Calculated properties

r2SCAN meta-GGA predicts that antimony at the (10$\bar{1}$1)[1$\bar{2}$10] symmetric tilt grain boundary in hcp ruthenium (Ru substitutional site, 1.9 Å off the boundary plane, 1 solute/0.66 nm²) (remark: this method missed its lab check) has a solute binding energy relative to a substitutional site in bulk Ru, negative if bound of -0.05 eV.